DFT results

When the dissociation of adsorbed MoCl5 into adsorbed MoCl4 and Cl on NH-precovered Mo(321) (10.8 NH per nm²) (1.11 nm² surface supercell) is calculated with harmonic transition-state theory on rev-vdW-DF2 (remark: this method missed its lab check on clean surfaces' barriers; the layer rearranges into a higher form than its reference, and a lower one may exist; the saddle has no imaginary mode on a rigid slab; may be too fast, as any rise to the separated fragments isn't counted), the log10 k_fwd (s⁻¹) at 200 °C is 10.5, the log10 k_fwd (s⁻¹) at 300 °C is 10.9 and the log10 k_fwd (s⁻¹) at 400 °C is 11.1. When the reaction Co(iPr-dad)2* → Co(iPr-dad)* + iPr-dad* on Co/Si-terminated CoSi(100) precovered with 15.4 Si per nm² (1.56 nm² cell, iPr-dad: 1,4-diisopropyl-1,4-diazabutadiene) is calculated with RPBE//rev-vdW-DF2 (remark: the barrier may be far too high, as the path may not begin at the reactant's lowest pose; the surface itself rearranges; the layer is metastable; only an estimate, as no saddle converged), the saddle-point energy with respect to the gaseous reactant is 1.18 eV. When a surface Si atom (bonded to 2 Co, and to 2 O of the adsorbate; 1.1 Å above the adsorbate-free surface's top heavy atom) beside reacted RuO4 (split into O3Ru (on Co and Si) and O (on Co and Si)) on bare CoSi2(111), ending in a Si-Co-Si trilayer (coverage 0.91 per nm²) is calculated with PBEsol ΔSCF on r²SCAN+rVV10 geometries (remark: its lab check passed, but had no case like this; other products may be lower), the BE(Si 2p3/2) relative to the Fermi edge with single-line experimental calibration is 100.06 eV and the ΔBE(Si 2p3/2) vs. the substrate peak is 0.48 eV. When an F atom (bonded to P; one of 5 alike) of intact adsorbed PF5 on α-cristobalite SiO2(101) surface with 4.9 single silanol groups per nm² (0.61 nm⁻² coverage) is calculated with r²SCAN ΔSCF on r²SCAN+rVV10 geometries (remark: not checked against measurements; at best metastable, as a reacted form is lower), the F 1s core-level shift vs. the mean of the 5 F atoms bonded to P in gas-phase PF5 is -1.74 eV, the initial-state contribution to the F 1s core-level shift relative to F bonded to P in gaseous PF5, a mean over 5 such atoms is -1.13 eV and the screening contribution to the F 1s CLS with respect to F bonded to P in PF5(g), averaged over 5 such reference atoms is -0.61 eV. We ran rev-vdW-DF2 on an ordered monolayer of the thiol C18H38S (R-SH → RS* + ½ H2, R = octadecyl) on bare W(110) (4.72 molecules per nm², 1 per cell) (remark: not checked against measurements) and found that its per-molecule reaction energy ΔEr (from the uncoated surface and gaseous reactant, ΔEr < 0 favorable) is -3.86 eV, its ΔE_rxn per unit area (vs uncoated surface + gas, negative if exothermic) is -18.2 eV/nm² and its WF of the uncoated surface is 5.06 eV. We ran DFT (r2SCAN) on a Hf–H defect pair (Hf(Al)–H(i)) in AlN (charge -1, C1 symmetry, local vibrational mode: the 3rd highest of 3) and found that its fraction of the mode's kinetic energy localized on the defect's H atom is 0.94 and its polar angle θ of the displacement relative to c (defect H) is 10 deg. We ran transition-state theory on r²SCAN on r²SCAN+rVV10 geometries on one H2O molecule in ZrSiO4 glass (remark: not checked against measurements; a learned potential made the glass; may hold only below about 10^-7 Pa; for the intact gas, which may also react with the glass; uncertain by an order of magnitude or more; a real film may be far more permeable; in some cells one of the path's saddles is unconfirmed, so the barrier may be too low, or a lower path may be missing) and found that its log10 P (P in mol m⁻¹ s⁻¹ Pa⁻¹, dilute gas, 25 °C, median of 5 cells) is -29.9. When the etch step PF3(g) → F (on 1 Al) + PF2 (on 1 Al and 1 O), with the surface's Al-O parted (PF3 breaking its P-F bond) on adsorbate-free α-Al2O3(0001) (1.37 nm² supercell) is calculated with HSE06-D3(BJ)//r²SCAN+rVV10 (remark: not checked against measurements), the activation barrier relative to the adsorbed reactants is 0.42 eV, the transition state energy ETS referenced to the free reactants is -0.36 eV and the back-reaction barrier is 1.56 eV. We ran r²SCAN + T-matrix and Boltzmann transport on Co on Si's site in 3C-SiC in F-43m (neutral, 1 unpaired electron, 1e20 defects/cm³) (remark: this method missed its lab check; leaves out scattering by the defect's spin or reorientation; rough, as its spin state depends on the k-points; rough, as a distortion around the defect is nearly unstable) and found that its mean phonon-defect scattering rate τ⁻¹ at 2 THz from the mass perturbation VM alone is 0.087 ns⁻¹, its mean phonon-defect scattering rate τ⁻¹ at 3 THz from the mass perturbation VM alone is 0.53 ns⁻¹, its mean phonon-defect scattering rate τ⁻¹ at 4 THz from the mass perturbation VM alone is 2.2 ns⁻¹, its mean phonon-defect scattering rate τ⁻¹ at 6 THz from the mass perturbation VM alone is 30 ns⁻¹, its mean phonon-defect scattering rate τ⁻¹ at 8 THz from the mass perturbation VM alone is 110 ns⁻¹ and its mean phonon-defect scattering rate τ⁻¹ at 12 THz from the mass perturbation VM alone is 43 ns⁻¹. We ran PBEsol on rescaled r²SCAN geometries on the bound N–vacancy pair, with the vacancy on the Al site, in Ti2AlC in P63/mmc (N coordination: 2 Al + 2 Ti) (remark: not checked against measurements) and found that its vacancy trapping energy of interstitial nitrogen neglecting zero-point energy (positive when trapping is favorable) is 0.11 eV and its N–vacancy binding energy (relative to interstitial N, positive for attraction, with r2SCAN ZPE correction) is 0.13 eV. We ran r²SCAN+rVV10 on a surface Ge atom (bonded to 3 Ge, and to C and Al of the adsorbate; 0.4 Å below the adsorbate-free surface's top heavy atom) beside intact adsorbed AlMe3 on Ge(100)-p(2×2) (clean, buckled dimers) (0.78 nm⁻² coverage) (remark: at best metastable, as a reacted form is lower) and found that its shortest Ge–Ge bond length is 2.48 angstrom, its length of the longest germanium–germanium bond is 2.60 angstrom, its length of the Ge-C bond to the adsorbed species is 2.12 angstrom and its length of the Ge-Al bond to the adsorbed species is 2.70 angstrom. When an O atom (bonded to 2 In and 1 Ga; 2.63 Å from the defect) at interstitial H (charge +1; as a hydroxyl; nearest metals Zn at 2.5 Å, Zn at 2.6 Å, In at 2.8 Å, In at 2.8 Å and In at 3.2 Å) in In-Ga-Zn oxide (amorphous, 2:1:2 metal atomic ratio) is calculated with HSE06 on r²SCAN geometries (remark: such values missed their lab check; a learned potential made the glass; includes a lasting rearrangement of the glass), the ¹⁷O quadrupole coupling C_Q (eQV_zz/h) is 6.15 MHz.